First-principles data

Crystal  Functional  Remark  RA [fΩ m²]  Mean probability of electron backscattering into the (5 -8 4) grain for incidence from that grain [%]  Mean probability of electron backscattering into the (-10 -2 1) grain for incidence from that grain [%]  Landauer–Büttiker conductance per unit area [×10¹⁵ S/m²]
asymmetric 43.2° grain boundary (5 -8 4)/(-10 -2 1) (Σ35) in fcc Rh  r²SCAN + Landauer transport  this method missed its lab check  0.433  49.2  51.1  1.159